Calculated properties

Calculations on polar orthorhombic Hf$_{0.5}$Zr$_{0.5}$O$_2$ (S.G. 29, Pca21), 3.12% O site vacancies, uncompensated ((001) layer strained biaxially by 0%, random alloy modelled by a single Hf$_{16}$Zr$_{16}$O$_{62}$ SQS, no domain walls, long axis as 1 and polarization direction as 3, fluorite taken as the nonpolar reference) with DFT (PBEsol) (remark: not checked against measurements) yield an elastic constant C11 of 374 GPa, an elastic constant C22 of 370 GPa, an elastic constant C33 of 339 GPa, an elastic constant C23 of 121 GPa, an elastic constant C13 of 114 GPa and an elastic constant C12 of 152 GPa.